First-principles data

formula & symmetry & system & functional & remark & Arrhenius activation energy at 300 °C of the net-transport (not tracer) diffusivity of Ta (along c) [eV] & log10 of the net-transport (not tracer) diffusivity of Ta in cm²/s at 100 °C (along c) & log10 of the net-transport (not tracer) diffusivity of Ta in cm²/s at 300 °C (along c) & log10 of the net-transport (not tracer) diffusivity of Ta in cm²/s at 400 °C (along c) \\
\hline
ditantalum silicide (Ta₂Si) & I4/mcm & stoichiometric crystal & RPBE + transition-state theory with r2SCAN vibrations & the same calculation in r2SCAN missed its lab check on diffusion in compounds; a lower path may exist & 5.35 & -73.0 & -47.8 & -40.8 \\